Simulation summary

According to r2SCAN, Ti solute atom in the [001]-tilt Σ5 (310) symmetric grain boundary of bcc W (solute swapped for a W atom 2.1 Å from the plane of the boundary, one per 0.79 nm² of boundary area) (remark: this method missed its lab check) has an energy change on moving the solute from a substitutional site in bulk W to the segregation site of 0.26 eV.
According to r2SCAN, Zn-segregated W(001)/TiN(001) coincidence interface (most stable interstitial site, 0.80 nm² per solute atom, 8:9 coincidence of surface unit cells, 45° in-plane rotation, strain in TiN of -0.2% and -0.2%) (remark: not checked against measurements; an idealized interface, with no sites tried inside the TiN) has an energy change on moving the solute from a substitutional site in bulk W to the segregation site of -1.86 eV.